Calculated properties

HfSnSSe3 (P3m1) was studied in PBE+D3(BJ) (remark: doubtful: the gap is so narrow that the bands may be inverted), where its hole effective mass (harmonic mean over directions) equals 0.269 m0.

Within LDA, PtZrS$_{4}$ (P2/m, monoclinic) (uniaxial strain ∥ [010]: +3%) is found to have a hole effective mass (harmonic mean over directions) of 0.463 m0.

NaCaIn3P4 (P-43m) was studied in PBE+D4, where its hole effective mass (harmonic mean over directions) equals 0.223 m0, its G$_{H}$ equals 17.95 GPa, its polycrystalline Young's modulus (Hill) equals 48.18 GPa, its second-order elastic constant C$_{11}$ equals 76.25 GPa and its second-order elastic constant C$_{12}$ equals 38.19 GPa.

In3Al3PAs5 (P3m1) (+1.5% biaxial strain in the (0001) plane) was studied in LDA, where its hole effective mass (harmonic mean over directions) equals 0.115 m0, its strain energy equals 4.734 meV/atom and its ⟨σ$_{∥}$⟩ (tension positive) equals 2.055 GPa.

Sn3GeO4 (Cm) was studied in rev-vdW-DF2, where its hole effective mass (harmonic mean over directions) equals 1.232 m0.

A nanosheet of Bi$_{2}$Sb$_{4}$Te$_{9}$ (in-plane ε$_{xx}$ = ε$_{yy}$ = +2%) was studied in PW91, where its hole effective mass (harmonic mean over directions) equals 1.005 m0.

Al$_{2}$GaInO$_{6}$ (Cm, monoclinic) (+3% isotropic strain within the (010) plane) was studied in PBE, where its hole effective mass (harmonic mean over directions) equals 3.872 m0.

CdSiCS (P3m1) (-1.5% uniaxial strain along [0001], other dimensions held) was studied in r²SCAN, where its hole effective mass (harmonic mean over directions) equals 0.511 m0.

Within r2SCAN+SOC, cubic aluminium antimonide (+3% isotropic strain within the (111) plane) is found to have a hole effective mass (harmonic mean over directions) of 0.167 m0, a strain energy of 19.30 meV/atom and a ⟨σ$_{∥}$⟩ (tension positive) of 3.351 GPa. As measured, unstrained AlSb (F-43m) has a hole mass of 0.4 m_e (mean value).

W$_{2}$S$_{3}$Te (P3m1, trigonal) (uniaxial strain ∥ [1$\bar{1}$00]: -3.6%) was studied in LDA, where its hole effective mass (harmonic mean over directions) equals 0.892 m0.

Li8HfO6 (R-3) (+1% uniaxial strain along [0001]) was studied in PBE, where its hole effective mass (harmonic mean over directions) equals 1.574 m0, its strain energy equals 0.351 meV/atom and its applied uniaxial stress (σ > 0 for tension) equals 1.580 GPa.

Within RPBE, wurtzite boron monophosphide (-1% isotropic strain within the (0001) plane) is found to have a hole effective mass (harmonic mean over directions) of 0.363 m0.

Within TASK, titanium orthosilicate (P$\bar{6}$m2, hexagonal) (remark: doubtful) is found to have a hole effective mass (harmonic mean over directions) of 1.588 m0.

Within PBE, KNaSbNbO$_{6}$ (F$\bar{4}$3m, cubic) (+3% isotropic strain within the (110) plane) (remark: doubtful) is found to have a hole effective mass (harmonic mean over directions) of 1.519 m0.

VTa$_{3}$O$_{10}$ (Pm, monoclinic) (+2% equibiaxial strain in (001), other strain components zero) was studied in PBE (remark: doubtful), where its hole effective mass (harmonic mean over directions) equals 3.129 m0.

ZnMgF$_{4}$ (I4$_{1}$/amd, tetragonal) (external pressure of 7.5 GPa) was studied in PBE (remark: doubtful), where its hole effective mass (harmonic mean over directions) equals 2.442 m0.

Within MS2, zinc-blende aluminium arsenide (F$\bar{4}$3m, cubic) (external pressure of 3 GPa) is found to have a hole effective mass (harmonic mean over directions) of 0.295 m0.

SnSi$_{2}$O$_{6}$ (C2, monoclinic) (external pressure of 3 GPa) was studied in WC, where its hole effective mass (harmonic mean over directions) equals 2.696 m0.

BiSbAs2O8 (Pm) was studied in rVV10, where its hole effective mass (harmonic mean over directions) equals 0.963 m0, its G$_{H}$ equals 26.50 GPa, its polycrystalline Young's modulus (Hill) equals 67.02 GPa, its Poisson's ratio (Voigt–Reuss–Hill average) equals 0.265 and its longitudinal acoustic velocity (polycrystalline average) equals 3.850 km s⁻¹.

Within PBEsol, calcium selenate (Cmcm, orthorhombic) (remark: doubtful) is found to have a hole effective mass (harmonic mean over directions) of 3.380 m0.

Ge$_{3}$Si$_{7}$ (Cm, monoclinic) (uniaxial strain ∥ [100]: -1.2%) was studied in GFN1-xTB (tight binding) (remark: doubtful: the gap is so narrow that the bands may be inverted), where its hole effective mass (harmonic mean over directions) equals 0.225 m0.

Lu3InGaN5 (R3m) was studied in r2SCAN+rVV10, where its hole effective mass (harmonic mean over directions) equals 0.657 m0.

PbLi$_{4}$Se$_{2}$I$_{2}$ (P4/mmm, tetragonal) was studied in mBJ, where its hole effective mass (harmonic mean over directions) equals 1.112 m0.

Al$_{2}$AsSb (C222, orthorhombic) was studied in PW91, where its hole effective mass (harmonic mean over directions) equals 0.210 m0.